Computed values

Calculations on an oxygen–aluminum divacancy (VO–VAl) in θ-Al$_2$O$_3$ (charge +1, spin 1, on the Al site with 4 O at a mean 1.77 Å and the O site with 3 Al at a mean 1.83 Å, about C1 symmetry, nucleus: Al with 6 O at 1.82 to 1.95 Å, part of the defect, 3.57 Å from the atom with the most spin) with DD-PBE0 on HSE06 geometries yield a ²⁷Al quadrupolar coupling constant of 5.98 MHz and a ∫(ρ↑ − ρ↓) dV over the atom's Voronoi cell of -0.011 electrons. With HSE06 hybrid DFT, we obtain for substitutional Si on the N site (SiN) in wurtzite AlN (space group P6$_3$mc, no. 186) (charge 0, spin 1/2, about C1 symmetry, nucleus: Al with 4 N at 1.87 to 1.90 Å, 4.84 Å from the atom with the most spin, mean of 2 alike) (remark: the sign means little, as η is near 1) a ²⁷Al quadrupolar coupling constant of 2.16 MHz and an EFG asymmetry parameter η of 0.99.